LAK on r2SCAN geometries predicts that an O atom (bonded to 1 In, 2 Ga and 1 Zn; 2.70 Å from the defect) at an O vacancy with one H 2.2 Å away (charge -1; as H on metal; the missing O was bonded to 1 In, 1 Ga and 2 Zn; the metals nearest to the vacant site are Zn at 1.4 Å, Ga at 1.5 Å, Zn at 2.0 Å, In at 2.4 Å and Zn at 3.4 Å) in amorphous mixed oxide of indium, gallium and zinc in the atomic proportions 4:2:3 (remark: such values missed their lab check; a learned potential made the glass; it may ionize in a larger cell; metals trap two of the electrons, and in HSE06 such forms are almost never as stable as charge +1) has a ¹⁷O C_Q of 3.59 MHz.

HSE06 on r2SCAN geometries predicts that an O atom (bonded to 2 In and 1 Zn; 2.96 Å from the defect) at an O vacancy (charge +2; the missing O was bonded to 3 In and 1 Zn; nearest metals Zn at 2.0 Å, In at 2.2 Å, In at 2.6 Å, Zn at 2.8 Å and In at 3.2 Å) in amorphous In-Ga-Zn oxide (In:Ga:Zn = 2:1:2) (remark: such values missed their lab check; a learned potential made the glass) has a ¹⁷O C_Q of 4.01 MHz.

LAK on r2SCAN geometries gives an O atom (bonded to 2 In and 1 Zn; 3.58 Å from the defect) at interstitial H (charge -1; as H on metal; nearest metals Zn at 1.7 Å, Zn at 2.0 Å, In at 2.0 Å, In at 2.8 Å and Zn at 3.3 Å) in amorphous indium-zinc oxide (1:2 In:Zn) (remark: such values missed their lab check; a learned potential made the glass; it may ionize in a larger cell; usually not the lowest form at this charge) a ¹⁷O C_Q of 4.14 MHz.

r2SCAN with semicore states predicts that an O atom (bonded to 4 In at 2.12 to 2.27 Å) in amorphous In-Ga-Zn oxide (In:Ga:Zn = 10:1:1) (defect-free, quenched sample 5) (remark: such values missed their lab check; a learned potential made the glass; the sign means little, as η is near 1) has a ¹⁷O C_Q of 3.16 MHz.

r2SCAN predicts that an O atom (bonded to 2 In and 2 Ga; 3.47 Å from the defect) at interstitial H (charge -1; as a hydroxyl; nearest metals In at 2.6 Å, In at 2.7 Å, In at 2.7 Å, In at 3.0 Å and In at 3.1 Å) in amorphous In-Ga-Zn oxide (In:Ga:Zn = 4:1:1) (remark: such values missed their lab check; a learned potential made the glass; it may ionize in a larger cell; metals trap two of the electrons, and in HSE06 such forms are almost never as stable as charge +1) has a ¹⁷O C_Q of 3.85 MHz and an EFG asymmetry parameter η of 0.72.

LAK on r2SCAN geometries gives an O atom (bonded to 3 Ga; 2.89 Å from the defect) (the higher in coupling of 2 such) at an O vacancy holding one H (charge +1; as H on metal; the missing O was bonded to 3 Ga; nearest metals Ga at 1.7 Å, Ga at 1.9 Å, Ga at 2.8 Å, Ga at 2.9 Å and Ga at 3.2 Å) in amorphous Ga2O3 (remark: such values missed their lab check; a learned potential made the glass) a ¹⁷O C_Q of 5.99 MHz.

LAK on r2SCAN geometries predicts that an O atom (bonded to 1 In and 3 Zn; 3.86 Å from the defect) at interstitial H (charge +1; as a hydroxyl; nearest metals Zn at 2.4 Å, Zn at 2.5 Å, Zn at 2.5 Å, Zn at 2.6 Å and Zn at 2.6 Å) in amorphous indium-zinc oxide (1:5 In:Zn) (remark: such values missed their lab check; a learned potential made the glass; includes a lasting rearrangement of the glass) has a ¹⁷O C_Q of -1.89 MHz.

r2SCAN gives an O atom (bonded to 2 In and 2 Ga; 3.96 Å from the defect) at an O vacancy holding one H (charge -1; as H on metal; the missing O was bonded to 2 In and 1 Ga; nearest metals In at 1.9 Å, In at 2.1 Å, Ga at 2.4 Å, Ga at 3.3 Å and Ga at 3.4 Å) in amorphous mixed oxide of indium, gallium and zinc in the atomic proportions 3:2:1 (remark: such values missed their lab check; a learned potential made the glass; it may ionize in a larger cell; metals trap two of the electrons, and in HSE06 such forms are almost never as stable as charge +1) a ¹⁷O C_Q of 2.23 MHz and an EFG asymmetry parameter η of 0.56.

r2SCAN predicts that an O atom (bonded to 3 In; 3.79 Å from the defect) at an O vacancy (charge 0; the missing O was bonded to 4 In; nearest metals In at 1.8 Å, In at 2.0 Å, In at 2.4 Å, In at 2.6 Å and In at 3.3 Å) in amorphous indium-gallium oxide (3:1 In:Ga) (remark: such values missed their lab check; a learned potential made the glass; it may ionize in a larger cell) has a ¹⁷O C_Q of 4.53 MHz and an EFG asymmetry parameter η of 0.54.

r2SCAN gives an O atom (bonded to 3 In and 1 Zn; 3.69 Å from the defect) at an O vacancy (charge 0; the missing O was bonded to 4 In; nearest metals In at 1.8 Å, In at 1.9 Å, In at 1.9 Å, In at 3.6 Å and In at 3.7 Å) in amorphous mixed oxide of indium, gallium and zinc in the atomic proportions 5:1:3 (remark: such values missed their lab check; a learned potential made the glass) a ¹⁷O C_Q of 1.06 MHz and an EFG asymmetry parameter η of 0.81.

r2SCAN with semicore states gives an O atom (bonded to 2 Ga and 1 Zn at 1.89 to 2.07 Å) in amorphous Ga-Zn oxide (Ga:Zn = 1:2) (defect-free, quenched sample 7) (remark: such values missed their lab check; a learned potential made the glass) a ¹⁷O C_Q of 4.32 MHz.

LAK on r2SCAN geometries gives an O atom (bonded to 2 In and 1 Ga at 1.84 to 2.11 Å) in amorphous indium-gallium oxide (2:1 In:Ga) (no defects, quench #8) (remark: such values missed their lab check; a learned potential made the glass) a ¹⁷O C_Q of 4.40 MHz.

HSE06 on r2SCAN geometries predicts that an O atom (bonded to 2 Ga and 1 Zn; 2.91 Å from the defect) at an O vacancy with one H 2.2 Å away (charge -1; as H on metal; the missing O was bonded to 2 Ga and 1 Zn; the metals nearest to the vacant site are Ga at 1.4 Å, Ga at 1.6 Å, Zn at 2.4 Å, Ga at 2.7 Å and Zn at 3.1 Å) in amorphous gallium-zinc oxide (5:1 Ga:Zn) (remark: such values missed their lab check; a learned potential made the glass; metals trap two of the electrons) has a ¹⁷O C_Q of 5.22 MHz.

LAK on r2SCAN geometries gives an O atom (bonded to 3 In and 1 Ga; 3.09 Å from the defect) at an O vacancy (charge 0; the missing O was bonded to 1 In and 2 Ga; nearest metals Ga at 1.7 Å, In at 1.8 Å, Ga at 2.4 Å, Ga at 3.4 Å and Ga at 3.4 Å) in amorphous indium-gallium oxide (1:2 In:Ga) (remark: such values missed their lab check; a learned potential made the glass; it may ionize in a larger cell) a ¹⁷O C_Q of -2.83 MHz.

LAK on r2SCAN geometries predicts that an O atom (bonded to 1 In, 1 Ga and 2 Zn; 3.94 Å from the defect) at interstitial H (charge +1; as a hydroxyl; nearest metals In at 2.4 Å, Zn at 2.4 Å, Zn at 2.5 Å, Zn at 2.6 Å and Zn at 2.7 Å) in amorphous mixed oxide of indium, gallium and zinc in the atomic proportions 2:1:3 (remark: such values missed their lab check; a learned potential made the glass) has a ¹⁷O C_Q of 1.12 MHz.

r2SCAN with semicore states predicts that an O atom (bonded to 2 Ga and 1 Zn at 1.81 to 2.04 Å) in amorphous Ga-Zn oxide (Ga:Zn = 2:1) (defect-free, quenched sample 7) (remark: such values missed their lab check; a learned potential made the glass) has a ¹⁷O C_Q of 5.53 MHz.